Compound & System & Functional & Remark & Result \\
\hline
p(2×1)-O/Mo(110) (0.5 ML, threefold hollow) & surface Mo atom (bonded to O and 10 Mo, and to S of the adsorbate; 1.1 Å below the adsorbate-free surface's top heavy atom) beside reacted MeSH (split into CH3S (on Mo) and H (on Mo)), adsorbed at an areal density of 0.89/nm² & RPBE ΔSCF on r²SCAN+rVV10 geometries & its lab check passed, but had no case like this; other products may be lower & core-level Mo 3d5/2 binding energy (from the Fermi level, calibrated to one measured line) 228.07 eV; core-level Mo 3d5/2 binding-energy shift (relative to the substrate's own line) 0.17 eV \\
(111) surface of TiN with a full oxygen overlayer where the next nitrogen layer would lie and hydrogen on every third oxygen atom & Mo atom (bonded to O and 4 Cl) of intact adsorbed MoOCl4, adsorbed at an areal density of 1.08/nm² & RPBE ΔSCF on r²SCAN+rVV10 geometries & its lab check passed, but had no case like this; an idealized termination; its calibration, in a metal, may not carry over; a bond of the surface opens; about the mean of a spin-split line; less sure for a transition metal in a compound & core-level Mo 3d5/2 binding energy (from the Fermi level, calibrated to one measured line) 228.92 eV \\
a-Al₂O₃ between two Mo(110) contacts (6.2 extra O/nm²) & Mo atom (bonded to 2 O at 2.10 to 2.28 Å, 1 N at 2.11 Å and 4 Mo at 2.77 to 3.27 Å; bonded to the added N; in the electrode's outer plane) at interstitial N (1.3 Å outside the electrode's outer plane) in a stack & LAK ΔSCF on r²SCAN geometries & atoms' shifts narrowly missed their lab check; one small model of the interface; the stack has a lower, rebuilt form; includes a wider rearrangement of the stack & core-level Mo 3d5/2 binding energy (from the Fermi level, calibrated to one measured line) 228.62 eV; core-level Mo 3d binding-energy shift (relative to the mean line inside the electrode without the defect) 0.50 eV \\
α-cristobalite SiO2(101) with 4.9 single silanols per nm² & Mo atom (in Cl2H2MoNO; bonded to O, N and 2 Cl, and to O of the surface) of the adsorbed product of the step O-MoOCl3* + NH3 → O-MoOCl2(NH2)* + HCl (earlier: MoOCl4 binds at O-H and loses Cl as HCl), coverage 0.61 per nm² & r²SCAN ΔSCF on r²SCAN+rVV10 geometries & its lab check passed, but had no case like this; its calibration, in a metal, may not carry over; the product may have lower forms; less sure, as electrons probably drifted into a level that the hole pulls down; functionals disagree widely; less sure for a transition metal in a compound & core-level Mo 3d5/2 binding energy (from the vacuum level of the adsorbate-free surface, calibrated to one measured line) 238.85 eV \\
bare Co(0001) & Mo atom (bonded to 5 Cl, and to 4 Co of the surface) of intact adsorbed MoCl5, coverage 1.19 per nm² & PBEsol ΔSCF on r²SCAN+rVV10 geometries & its lab check passed, but had no case like this; its calibration, in a metal, may not carry over; at best metastable, as a reacted form is lower; about the mean of a spin-split line; may include a change of magnetic state; less sure for a transition metal in a compound & core-level Mo 3d5/2 binding energy (from the Fermi level, calibrated to one measured line) 228.37 eV \\
pristine Rh(111) & Mo atom (bonded to 2 O and 2 Cl, and to Rh of the surface) of intact adsorbed MoO2Cl2, adsorbed at an areal density of 1.01/nm² & RPBE ΔSCF on r²SCAN+rVV10 geometries & its lab check passed, but had no case like this; its calibration, in a metal, may not carry over; at best metastable, as a reacted form is lower; less sure for a transition metal in a compound & core-level Mo 3d5/2 binding energy (from the Fermi level, calibrated to one measured line) 229.48 eV \\
Si₀.₅Ge₀.₅(100) with all dimers as OH–Si–Ge–H, alternating in orientation along the row & Mo atom (in ClMoO2; bonded to 2 O and Cl, and to O of the surface) of the adsorbed product of the step O-H* + MoO2Cl2 → O-MoO2Cl* + HCl, adsorbed at an areal density of 0.82/nm² & PBEsol ΔSCF on r²SCAN+rVV10 geometries & its lab check passed, but had no case like this; one random arrangement of the alloy; its calibration, in a metal, may not carry over; the product may have lower forms; less sure, as electrons probably drifted into a level that the hole pulls down; functionals disagree widely; less sure for a transition metal in a compound & core-level Mo 3d5/2 binding energy (from the vacuum level of the adsorbate-free surface, calibrated to one measured line) 235.78 eV \\
hydroxylated monoclinic HfO2(-111), with 2.3 terminal OH and 2.3 bridging OH per nm² & Mo atom (bonded to 6 F, and to 2 O of the surface) of intact adsorbed MoF6, coverage 0.76 per nm² & HSE06 ΔSCF on r²SCAN+rVV10 geometries & its lab check passed, but had no case like this; partly dissociated, with a bond stretched by over 18%; its calibration, in a metal, may not carry over; less sure, as electrons probably drifted into a level that the hole pulls down; functionals disagree widely; less sure for a transition metal in a compound & core-level Mo 3d5/2 binding energy (from the vacuum level of the adsorbate-free surface, calibrated to one measured line) 240.79 eV \\
bare (110) face of InP & Mo atom (in ClMoO2; bonded to 2 O and Cl, and to P of the surface) of the adsorbed product of the step MoO2Cl2 → MoO2Cl* + Cl*, adsorbed at an areal density of 0.68/nm² & r²SCAN ΔSCF on r²SCAN+rVV10 geometries & its lab check passed, but had no case like this; its calibration, in a metal, may not carry over; the product may have lower forms; less sure, as electrons probably drifted into a level that the hole pulls down; functionals disagree widely; less sure for a transition metal in a compound & core-level Mo 3d5/2 binding energy (from the vacuum level of the adsorbate-free surface, calibrated to one measured line) 235.95 eV \\
(111)-oriented CoSi₂ with a bare surface ending in the atomic planes Si, Co, Si & Mo atom (in Cl3Mo; bonded to 3 Cl, and to 4 Si and 3 Co of the surface) of reacted MoCl5 (split into Cl3Mo (on Co and Si), Cl (on Co and Si) and Cl (on Si)), adsorbed at an areal density of 0.91/nm² & r²SCAN ΔSCF on r²SCAN+rVV10 geometries & its lab check passed, but had no case like this; its calibration, in a metal, may not carry over; other products may be lower; less sure for a transition metal in a compound & core-level Mo 3d5/2 binding energy (from the Fermi level, calibrated to one measured line) 227.53 eV \\
bare β-Mo2N(001) & - & RPBE ΔSCF on r²SCAN+rVV10 geometries & its lab check passed, but had no case like this; its calibration, in a metal, may not carry over & core-level Mo 3d5/2 binding energy (interior line, in the bulk, from the Fermi level, calibrated to one measured line) 228.29 eV \\
wurtzite (B4) ZnO with a bare (101̄0) surface & Mo atom (in MoO2; bonded to 2 O, and to 3 O of the surface) of the adsorbed product of the step MoO2Cl* → MoO2* + Cl* (earlier: MoO2Cl2 dissociates at its bond to Cl), adsorbed at an areal density of 0.75/nm² & HSE06 ΔSCF on r²SCAN+rVV10 geometries & its lab check passed, but had no case like this; its calibration, in a metal, may not carry over; the product may have lower forms; less sure, as electrons probably drifted into a level that the hole pulls down; functionals disagree widely; less sure for a transition metal in a compound & core-level Mo 3d5/2 binding energy (from the vacuum level of the adsorbate-free surface, calibrated to one measured line) 237.73 eV \\
pristine Ir(111) & Mo atom (bonded to 2 O and 2 Cl, and to 2 Ir of the surface) of intact adsorbed MoO2Cl2, adsorbed at an areal density of 0.98/nm² & PBEsol ΔSCF on r²SCAN+rVV10 geometries & its lab check passed, but had no case like this; partly dissociated, with a bond stretched by over 18%; its calibration, in a metal, may not carry over; at best metastable, as a reacted form is lower; less sure for a transition metal in a compound & core-level Mo 3d5/2 binding energy (from the Fermi level, calibrated to one measured line) 229.39 eV \\
surface-hydroxylated (0001) α-Al₂O₃ (areal density of bridging OH = 15.3 nm⁻²) & Mo atom (in C10H24MoN3; bonded to 3 N, and to O of the surface) of the adsorbed product of the step O-H* + Mo(NtBu)2(NMe2)2 → O-Mo(NtBu)2(NMe2)* + HNMe2, adsorbed at an areal density of 0.73/nm² & HSE06 ΔSCF on r²SCAN+rVV10 geometries & its lab check passed, but had no case like this; its calibration, in a metal, may not carry over; the product may have lower forms; less sure for a transition metal in a compound & core-level Mo 3d5/2 binding energy (from the vacuum level of the adsorbate-free surface, calibrated to one measured line) 235.63 eV \\
bare rutile TiO2(110) & Mo atom (in ClMoO2; bonded to 2 O and Cl, and to 3 O of the surface) of the adsorbed product of the step MoO2Cl2 → MoO2Cl* + Cl*, coverage 0.87 per nm² & HSE06 ΔSCF on r²SCAN+rVV10 geometries & its lab check passed, but had no case like this; its calibration, in a metal, may not carry over; the product may have lower forms; less sure, as electrons probably drifted into a level that the hole pulls down; functionals disagree widely; less sure for a transition metal in a compound & core-level Mo 3d5/2 binding energy (from the vacuum level of the adsorbate-free surface, calibrated to one measured line) 239.18 eV \\
monoclinic HfO2(010) between Mo(110) electrodes & Mo atom (bonded to 1 O at 2.32 Å, 8 Mo at 2.57 to 3.19 Å and 1 Hf at 3.46 Å; in the electrode's outer plane) in a stack & LAK ΔSCF on r²SCAN geometries & atoms' shifts narrowly missed their lab check; one small model of the interface & core-level Mo 3d5/2 binding energy (from the Fermi level, calibrated to one measured line) 228.03 eV; core-level Mo 3d binding-energy shift (relative to the mean line inside the electrode) -0.15 eV \\
hydrogen-passivated Si(111) surface with one H per outermost Si atom & Mo atom (in ClMoO2; bonded to 2 O and Cl, and to Si of the surface) of the adsorbed product of the step Si-H* + MoO2Cl2 → Si-MoO2Cl* + HCl, adsorbed at an areal density of 0.87/nm² & PBEsol ΔSCF on r²SCAN+rVV10 geometries & its lab check passed, but had no case like this; its calibration, in a metal, may not carry over; the product may have lower forms; less sure, as electrons probably drifted into a level that the hole pulls down; less sure for a transition metal in a compound & core-level Mo 3d5/2 binding energy (from the vacuum level of the adsorbate-free surface, calibrated to one measured line) 235.17 eV \\